{"formula": "Si(CH3)2* → SiCH3* + CH3* on W(110)", "xc": "r2SCAN+rVV10//rev-vdW-DF2", "remark": "the same calculation in rev-vdW-DF2 missed its lab check", "activation barrier from the adsorbed reactant [eV]": 0.16}
{"formula": "Al(CH2CHCH2)(a) → Al(a) + CH2CHCH2(a) on the (110) face of IrAl exposing both Al and Ir", "xc": "rev-vdW-DF2", "remark": "this method missed its lab check", "activation barrier from the adsorbed reactant [eV]": 0.68}
{"formula": "Ti(NH3)F2* → Ti(NH2)F2* + H* on N/Ti-terminated TiN(100)", "xc": "rev-vdW-DF2", "remark": "this method missed its lab check; the barrier may be too low, as DFT didn't follow the whole path", "activation barrier from the adsorbed reactant [eV]": 0.67}
{"formula": "reaction CCHC* → CHC* + C* on Ru(0001) precovered with 3.9 CN per nm²", "case": "1.02 nm² surface supercell", "xc": "r2SCAN+rVV10//rev-vdW-DF2", "remark": "the same calculation in rev-vdW-DF2 missed its lab check on clean surfaces' barriers; the layer rearranges into a higher form than its reference, and a lower one may exist", "activation barrier from the adsorbed reactant [eV]": 1.10}
{"formula": "the reaction PtCl(CO)* → Pt(CO)* + Cl* on Si-terminated PtSi(011) (axes b < a < c)", "xc": "r2SCAN+rVV10//rev-vdW-DF2", "remark": "the same calculation in rev-vdW-DF2 missed its lab check", "activation barrier from the adsorbed reactant [eV]": 0.10}
{"formula": "decomposition of surface-bound Al(CH3)BrCl to surface-bound AlBrCl and CH3 on aluminum-terminated Al3Ti(110)", "xc": "RPBE//rev-vdW-DF2", "activation barrier from the adsorbed reactant [eV]": 0.37, "energy of the transition state relative to the gas-phase reactant [eV]": -0.59}
{"formula": "*PF2O → *PF2 + *O over Ir(111)", "xc": "optB88-vdW//rev-vdW-DF2", "remark": "the same calculation in rev-vdW-DF2 missed its lab check", "activation barrier from the adsorbed reactant [eV]": 1.87}
{"formula": "surface reaction Al(C2H5)F_ads → AlF_ads + C2H5_ads at the Al/Co-terminated (110) surface of CoAl", "xc": "RPBE//rev-vdW-DF2", "activation barrier from the adsorbed reactant [eV]": 0.43}
{"formula": "dissociation of adsorbed cyclo[CH2CH2CH2CH2CH2CH] into cyclo[CH2CH2CH2CH2CHCH]* and H* on Mo(111)", "xc": "r2SCAN+rVV10//rev-vdW-DF2", "remark": "the same calculation in rev-vdW-DF2 missed its lab check", "activation barrier from the adsorbed reactant [eV]": 0.45}
{"formula": "SiClF2* → SiClF* + F* on the Mo/Si-terminated (110) surface of tetragonal MoSi2", "xc": "r2SCAN+rVV10//rev-vdW-DF2", "remark": "the same calculation in rev-vdW-DF2 missed its lab check", "activation barrier from the adsorbed reactant [eV]": 0.91}
{"formula": "the reaction TaH2* → TaH* + H* on Si-terminated TaSi2(10-12)", "xc": "optB88-vdW//rev-vdW-DF2", "remark": "the same calculation in rev-vdW-DF2 missed its lab check; the surface itself rearranges", "activation barrier from the adsorbed reactant [eV]": 0.58}
{"formula": "decomposition of surface-bound CH2NH2 to surface-bound CH2 and NH2 on silicon-terminated CoSi2(111)", "xc": "optB88-vdW//rev-vdW-DF2", "remark": "the same calculation in rev-vdW-DF2 missed its lab check", "activation barrier from the adsorbed reactant [eV]": 0.63}
{"formula": "the reaction CH3CH2CH2CH* → CH3CH2CH2C* + H* on Si-terminated HfSi(210) (axes b < c < a)", "xc": "RPBE//rev-vdW-DF2", "activation barrier from the adsorbed reactant [eV]": 1.15}
{"formula": "chlorine loss from adsorbed SiH2Cl (SiH2Cl* → SiH2* + Cl*) on the Si/Ti-terminated C54-TiSi2(131) slab with bulk axes a < b < c", "xc": "r2SCAN+rVV10//rev-vdW-DF2", "remark": "the same calculation in rev-vdW-DF2 missed its lab check", "activation barrier from the adsorbed reactant [eV]": 0.26}
{"formula": "decomposition of surface-bound SiCl3OH to surface-bound SiCl3 and OH on silicon-terminated Mo5Si3(110)", "xc": "RPBE//rev-vdW-DF2", "remark": "the saddle is mainly another motion than the bond's breaking; the reactant is unbound in this method, so this means little", "activation barrier from the adsorbed reactant [eV]": 0.86}
{"formula": "the reaction Ta(NH2)I2* → TaI2* + NH2* on N-terminated ε-TaN(10-11)", "xc": "optB88-vdW//rev-vdW-DF2", "remark": "the same calculation in rev-vdW-DF2 missed its lab check", "activation barrier from the adsorbed reactant [eV]": 0.73}